DFT results

Task: estimate the DFT-LDA result for B2 PtTi in Pm-3m, cubic.
Answer: density of states within about 0.2 eV of the Fermi level 1.476 states/eV per atom and mean Fermi velocity 3.788 10⁵ m/s

Task: estimate the DFT (PBEsol) result for Al2Ge2La in P-3m1, trigonal.
Answer: density of states within about 0.2 eV of the Fermi level 0.365 states/eV per atom

Q: What does DFT (PBEsol) give for CoFeNiPt in Pmmm, orthorhombic?
A: The density of states within about 0.2 eV of the Fermi level is 0.728 states/eV per atom, the mean Fermi velocity is 3.646 10⁵ m/s, the spin polarisation near the Fermi level is -41.87 % and the largest spin moment on one atom is 2.833 μB.

Q: What does DFT (PBE) give for a two-dimensional crystal of ReTe4W?
A: The density of states within about 0.2 eV of the Fermi level is 0.335 states/eV per atom.